DFT results

B_C–H complex near the interface between SiO2 and the polar faces of 4H-SiC, 6.4 Å into the 4H-SiC from its (0001) silicon-face interface with SiO2 (interface 1); r²SCAN (remark: one site in one model; not checked against measurements); energy to release H into an interstitial site 7.0 Å into 4H-SiC, Fermi level at the 4H-SiC valence-band maximum: 1.22 eV; ΔE_b (positive if bound) with respect to H_i 7.0 Å deep in the 4H-SiC, E_F at midgap(4H-SiC): 1.61 eV